Simulation summary

Sb$_{5}$Se$_{8}$ in F$\bar{4}$3m / Meep, on r2SCAN+rVV10 / wire-grid extinction ratio (ER) at λ = 193 nm: 11.2 dB / TM transmittance of the wire-grid polarizer at 193 nm: 27 %
UIr3 in Pm-3m / Meep, on r2SCAN / wire-grid extinction ratio (ER) at λ = 193 nm: 21.7 dB / TM transmittance of the wire-grid polarizer at 193 nm: 45 %
Mn6Fe7 in R-3m / Meep, on r2SCAN / wire-grid extinction ratio (ER) at λ = 193 nm: 12.2 dB / TM transmittance of the wire-grid polarizer at 193 nm: 27 %
HfCrSi in Pnma / Meep, on r2SCAN / wire-grid extinction ratio (ER) at λ = 193 nm: 26.6 dB / TM transmittance of the wire-grid polarizer at 193 nm: 28 %